Simulation summary

We ran DFT (r2SCAN) on Pb substituting for As (site 2 of 3) in La2VRh3As4 [C222] (1 in 12) and found that its near-Fermi-level density of states (DOS, window half-width ≈ 0.4 eV) is 0.486 states/eV per atom, its spin polarisation near the Fermi level is 7.91 %, its net spin magnetisation per cell is 7.119 μB and its maximum local spin moment is 2.251 μB.

We ran hybrid DFT (HSE06) on Ag_Pd (site 1 of 2) in Sr8Pd5Au [I-4, #82] (20% Ag doping) and found that its near-Fermi-level density of states (DOS, window half-width ≈ 0.4 eV) is 0.441 states/eV per atom.